{"formula": "bare W(110)", "case": "tris(cyclopentadienyl)lanthanum adsorbed on a full inhibitor layer of aniline (bound by aniline → C6H6N* + ½ H2; 2.7 per nm²), less one molecule per cell,, 1.48 nm² cell", "xc": "rev-vdW-DF2//r2SCAN+rVV10", "remark": "not checked against measurements", "energy of molecular adsorption, with negative values meaning bound [eV]": -1.67}
{"formula": "amorphous-like RuO2 layer on Ru(0001) with 3.8 surface OH per nm² (modelling Ru's native oxide)", "case": "reaction O-H* + HfCpCl3 → O-Hf(C5H5)Cl2* + HCl (HfCpCl3 = trichloro(cyclopentadienyl)hafnium), 1.57 nm² cell", "xc": "r2SCAN+rVV10", "remark": "this method missed its lab check on barriers; a higher saddle may lie on the way; one patch of a glass that a learned potential made; other bonds change too", "apparent activation energy relative to the separated reactants [eV]": -0.57}
{"formula": "clean TiN(100) surface", "case": "RuO4 adsorbed on a full inhibitor layer of butanoic acid (bound by nPrCOOH → C4H7O2* + ½ H2; 5.6 per nm²), less one molecule per cell,, 1.78 nm² cell", "xc": "optB88-vdW//r2SCAN+rVV10", "remark": "not checked against measurements", "energy of molecular adsorption, with negative values meaning bound [eV]": -4.59}
{"formula": "bare Ru(0001) slab", "case": "reaction [C6H17N2Si]* + HfCp2Me2 → Me* + [C6H17N2Si]Hf(C5H5)2Me* (HfCp2Me2 = bis(cyclopentadienyl)dimethylhafnium) at a full inhibitor layer of bis(dimethylamino)dimethylsilane (bound by SiMe2(NMe2)2 → SiC6H17N2* + ½ H2; 1.9 per nm²), less one molecule per cell,, 1.57 nm² cell, gas at 10 Pa", "xc": "transition-state theory on r2SCAN+rVV10", "remark": "not checked against measurements; from a constrained structure, not a true saddle; with estimated vibrations", "log10 of the frequency factor for reaction of the adsorbed molecule in s⁻¹ at 250 °C": 13.1, "log10 k_fwd (k_fwd in s⁻¹, adsorbed reactant) at 250 °C": -6.9}